## Tl$_{2}$BiSbTe$_{4}$ (C2/m, monoclinic)
GGA-PBE results
smallest first-neighbour distance of antimony: 3.111 angstrom
longest Sb bond length in the first coordination shell: 3.116 angstrom

## BiSbSeTe$_{2}$ (C2/m, monoclinic)
r²SCAN+D3(BJ) results
smallest first-neighbour distance of antimony: 2.954 angstrom
longest Sb bond length in the first coordination shell: 3.067 angstrom